| formula | system | theory | remark | conduction band offset (GaSe-type AlS's edge minus the polar layer's) [eV] | conduction band edge of GaSe-type AlS relative to the vacuum below the polar layer [eV] |
|---|---|---|---|---|---|
| monolayer GaSe-type AlS on a polar α-In₂Se₃-type Ga₂S₃ monolayer | GaSe-type AlS on the fourfold side of the polar layer, 1×1 on 1×1, polar layer strained, dipole pointing toward it | rev-vdW-DF2 with spin-orbit coupling | not checked against measurements | -0.619 | -5.775 |